Calculated properties

r²SCAN gives Co2GaGe2 (space group P-3m1) a G-modulus of 65 GPa and a tensile modulus of 171 GPa.

r²SCAN gives Hf₃NiPt₂ (space group Cmcm, no. 63) a G-modulus of 56 GPa and a tensile modulus of 152 GPa.

r2SCAN+rVV10 gives Na₉TlCl₁₀ (space group Cmmm, no. 65) a G-modulus of 15 GPa and a tensile modulus of 38 GPa.

r²SCAN gives HfCu₂Si₂ (space group P4/nmm, no. 129) a G-modulus of 88 GPa and a tensile modulus of 218 GPa.

r²SCAN predicts that Rb3GdSc2O6 (space group I-42d) has a G-modulus of 15 GPa and a tensile modulus of 40 GPa.

r²SCAN gives Cu₉Pb₂Sn₈ (space group P3̄m1, no. 164) a G-modulus of 28 GPa and a tensile modulus of 75 GPa.

r²SCAN gives B₃₇N₃₅ (space group Pm, no. 6) a G-modulus of 85 GPa and a tensile modulus of 205 GPa.

r²SCAN predicts that Na₂Mg₅Al₄P₈ (space group P1, no. 1) has a G-modulus of 27 GPa and a tensile modulus of 69 GPa.

r²SCAN predicts that Ga4As2O9 (space group P2/m) has a G-modulus of 59 GPa and a tensile modulus of 152 GPa.

r²SCAN gives Hf₂InB₂ (space group P6̄m2, no. 187) a G-modulus of 118 GPa and a tensile modulus of 283 GPa.

r²SCAN gives Sc₂C (space group P3̄m1, no. 164) a G-modulus of 35 GPa and a tensile modulus of 91 GPa.

r2SCAN+rVV10 predicts that Ag₄PbMg₁₃In₂Te₂₀ (space group I4̄, no. 82) has a G-modulus of 13 GPa.

r²SCAN predicts that half-Heusler ZrNiBi has a G-modulus of 44 GPa and a tensile modulus of 116 GPa.

r²SCAN predicts that Co2NiPt4Au2 (space group C2/m) has a G-modulus of 56 GPa and a tensile modulus of 152 GPa.

r2SCAN+U predicts that Nd3Fe5O12 (space group Ia-3d) has a G-modulus of 74 GPa and a tensile modulus of 192 GPa.

r²SCAN predicts that HfS (space group Fm3̄m, no. 225) has a G-modulus of 51 GPa and a tensile modulus of 138 GPa.